Formula & Symmetry & Case & Functional & Remark & Additional thermal resistivity at 300 K [m K/kW] \\
\hline
beta-Si3N4 & P63/m & Hf on Si's site, neutral, 1e20 defects/cm³, averaged over directions & PBEsol (partly with r²SCAN force constants) + T-matrix and Boltzmann transport & the same calculation in r2SCAN missed its lab check; this method makes the pure crystal's conductivity far too high & 15 \\